[DFT (PBEsol)] CoNi3Pt2 intermetallic (#156): wavenumber of the lowest-lying optical phonon at the Brillouin zone centre (negative if imaginary) = 45.67 cm⁻¹
[PET-OMAD-S (machine-learned potential)] Ti2TaMo3 intermetallic (#65), uniaxial strain ε = +2% along [100]: volume per atom = 16 A^3/atom
[r2SCAN meta-GGA] Cu2Co2PtNi intermetallic (#123), +1% equibiaxial strain in (001): magnetic moment per atom = 0.7 μ_B/atom
[TASK] PtNi3Ge2Si2 (#38): calculated band gap = 0.0 eV
[HSE06+BSE] Ca2TeF2 (I4/mmm), on the lattice of Sr2TeF2: exciton binding energy (lowest direct state) = 0.499 eV, lowest bright exciton energy = 2.459 eV
[DFT (PBEsol)] MgCdZnSe3 (P63mc): conduction-band effective mass = 0.10 m0
[PET-OMAD-S (machine-learned potential)] MgScCu2 intermetallic (#194): modulus of rigidity (Hill average) = 37.63 GPa, VRH-averaged elastic modulus E = 98.29 GPa, C11 = 135.0 GPa, C12 = 62.88 GPa, C13 = 50.13 GPa, C33 = 164.6 GPa
[r2SCAN meta-GGA] calcium lanthanum nickel silicide CaLaNi2Si4 (#38), +2% equibiaxial strain in (100) (remark: without LO-TO splitting): ω_max(Γ) = 381 cm⁻¹